Simulation summary

formula  space group  system  method  remark  frequency at which the cumulative κL reaches 50% of its total [THz]  phonon mean free path at 50% cumulative thermal conductivity [nm]
wurtzite AlN  P63mc  interstitial B, charge +1, no free-carrier scattering, 1e20 defects/cm³, 300 K, relaxation-time approximation  HSE06 (partly with r2SCAN force constants) + T-matrix and Boltzmann transport  the same calculation in r2SCAN missed its lab check on dopants that give free carriers; the defect's scattering is probably a little low  3.1  660